| Formula | Symmetry | System | Method | Remark | Result |
|---|---|---|---|---|---|
| SiCl2 on a ScSi(010) surface terminated by both Sc and Si atoms (indexed with c < a < b) | - | - | rev-vdW-DF2 | - | shortest Cl–Sc bond length between adsorbate and surface 2.69 Å; shortest silicon-silicon bond from adsorbate to surface 2.42 Å; shortest Si–Sc bond length between adsorbate and surface 3.16 Å; Cl–Si bond distance in the adsorbate 2.56 Å |
| the gas-phase ion-pair formation e⁻ + P(SH) → P⁺ + SH⁻ + e⁻ | - | - | ωB97M-V//ωB97X-D3(BJ) | not checked against measurements; a ground state's spin is unsure | Eth (thermochemical, 0 K) 10.77 eV |
| bare (110) face of tungsten | - | reaction MoCl5 → MoCl4* + Cl* at a full inhibitor layer of pyrrole (bound by pyrrole → C4H4N* + ½ H2; 4.7 per nm²), less one molecule per cell,, 1.48 nm² cell | rev-vdW-DF2//r²SCAN+rVV10 | not checked against measurements | final-state energy with products adsorbed, relative to reactants at infinite separation -2.02 eV |
| CH2CHC* dissociation to CHCHC* and H* on NiSi(010) with mixed Ni/Si termination (indexed with b < a < c) | - | - | harmonic transition-state theory on r²SCAN+rVV10//rev-vdW-DF2 | the same calculation in rev-vdW-DF2 missed its lab check on barriers | log10 kf(200 °C) in s⁻¹ 0.1; log10 kf(300 °C) in s⁻¹ 2.4; log10 kf(400 °C) in s⁻¹ 4.0; lg(k_rev/s⁻¹) at 300 °C, site-normalised, unit coverages 2.2 |
| gaseous Ir(SiH3) | - | name: (silyl)iridium | ωB97X-D3(BJ) | - | Ir partial atomic charge (Hirshfeld) 0.10 e; net charge on the silyl ligand from Hirshfeld analysis -0.10 e; Hirshfeld spin population ρ_spin(Ir) 1.98; Hirshfeld spin population on the SiH₃ ligand 0.02 |
| Ti-for-Ta substitution in amorphous Ta4N | - | mean over sites | PBEsol on r²SCAN geometries | not checked against measurements; a learned potential made the glass; sites were chosen for an easy hop of the host's atom | E_bind to an adjacent Ta vacancy (> 0 for attraction) -0.08 eV |
| fcc gold | - | gold-vacancy-assisted migration of gold-site vanadium, path: the lowest for long-range travel | RPBE | - | migration barrier 1.02 eV |
| gaseous LaCl2(OMe) | - | name: dichloro(methoxo)lanthanum | binary-encounter-Bethe (BEB) theory on Hartree-Fock orbitals with an ωB97M-V threshold | not checked against measurements; Hartree-Fock's electronic state may differ from DFT's | total electron ionization cross section at 12 eV 0.307 Å²; total electron ionization cross section at 15 eV 2.50 Å²; total electron ionization cross section at 20 eV 6.05 Å²; total electron ionization cross section at 30 eV 10.7 Å²; total electron ionization cross section at 50 eV 14.7 Å²; total electron ionization cross section at 70 eV 15.6 Å² |
| gaseous AlMeI2⁻ | - | doublet, anion of: diiodo(methyl)aluminium | ωB97X-D3(BJ) | - | Al partial atomic charge (Hirshfeld) 0.07 e; Hirshfeld (stockholder) charge of the coordinated methyl group -0.31 e; Hirshfeld atomic charge of each I -0.38 e; Hirshfeld spin population ρ_spin(Al) 0.71; Hirshfeld spin population on CH₃ 0.10; Hirshfeld spin population ρ_spin of each I 0.10 |
| diamond cubic Si | Fd-3m | Pt on Si's site next to interstitial O, charge +1, Cs symmetry | HSE06 at r²SCAN's lattice | - | ⟨d(O–Si)⟩ (defect O, 2 neighbors, 64-site cell, 1 k-point) 1.616 Å |
| the Σ5 (001) twist grain boundary in fcc Cu | - | - | r²SCAN | - | distance from the centre of the largest interstitial void to the nearest atomic nucleus 1.87 Å |
| Ru | P63/mmc | free-standing 1.71 nm thick (0001) film, 8 atomic layers, with 7.9 H atoms/nm² adsorbed in an ordered layer on the top face | PBEsol on rescaled r²SCAN geometries | not checked against measurements | hydrogen adsorption energy ΔE_ads per adatom (referenced to ½ H2, negative if favorable, without zero-point correction) -0.81 eV |